When a C atom (in C2H7NSSb; bonded to 3 H and N; one of 2 alike) of the adsorbed product of the step O-Sb(NMe2)2* + H2S → O-Sb(NMe2)(SH)* + HNMe2 (earlier: Sb(NMe2)3 binds at O-H and loses NMe2 as HNMe2) on α-cristobalite SiO2(101) surface with 4.9 single silanol groups per nm² (coverage 0.61 per nm²) is calculated with r2SCAN ΔSCF on r2SCAN+rVV10 geometries (remark: not checked against measurements; the product may have lower forms), the initial-state part of the C 1s shift (relative to C bonded to 3 H and N in gaseous Sb(NMe2)3) is 1.00 eV.
We ran PBEsol on rescaled r2SCAN geometries on He bound to the Si vacancy in cubic cobalt disilicide in Fm-3m, #225 (He next to 7 Si and 6 Co, including the vacancy's formation, He taken from He gas, removed Si referred to the pure element) (remark: not checked against measurements; a site further from the vacancy may bind it more) and found that its E_sol (no ZPE) is 4.40 eV and its ΔE_sol (with r2SCAN ZPE correction) is 4.53 eV.